tetragonal nickel(II) molybdate (NiMoO4) (I41md) by r2SCAN+U => net magnetization 0.33 μB per atom
tetragonal Sr2ReO4 (P4/n) by hybrid DFT (HSE06) => net magnetization 0.00 μB per atom
hexagonal Pr5NiPb3 (P63/mcm) by DFT (r2SCAN) (remark: 4f moments left out; the magnetic order is undecided) => net magnetization 0.07 μB per atom
monoclinic Gd3Nb4O3 (Cm) by DFT (r2SCAN) (remark: the magnetic order is undecided) => net magnetization 0.62 μB per atom
monoclinic Ba4Lu2O4(O2)3 (C2/m) by DFT (r2SCAN) => net magnetization 0.00 μB per atom
tetragonal Fe4Co3Ni (P4/mmm) by DFT (r2SCAN) => net magnetization 2.30 μB per atom
orthorhombic KCo2Te2 (Cmmm) by DFT (r2SCAN) => net magnetization 0.00 μB per atom
monoclinic CrSn3P4 (P21) by r2SCAN+rVV10 (remark: the magnetic order is undecided) => net magnetization 0.28 μB per atom
tetragonal Mn2AlSn3Si3 (I4/mmm) by DFT (r2SCAN) => net magnetization 0.00 μB per atom
rhombohedral LuCu3CrTc3O12 (R-3) by r2SCAN+U => net magnetization 0.15 μB per atom
orthorhombic Nb2Ni3P4 (Pnma) by r2SCAN+rVV10 => net magnetization 0.00 μB per atom
monoclinic Sr2ZnSiS5 (P21/c) by DFT (r2SCAN) => net magnetization 0.00 μB per atom